We ran r²SCAN+rVV10 on an Al atom (in C4H10Al; bonded to 2 C, and to O of the surface) of reacted AlEt3 (split into C4H10Al (on O) and C2H5 (on Si)) on a-SiO2 (4.1 OH/nm²) (adsorbed at an areal density of 0.69/nm²) (remark: one small patch, and a learned potential made the glass; the surface is metastable, as it has a lower form; other products may be lower) and found that its shortest Al–C bond length is 1.95 Å, its longest Al–C bond is 1.96 Å, its Al–O(surf) bond length is 1.73 Å and its vertical position with respect to the top non-H surface atom prior to adsorption is 0.4 Å.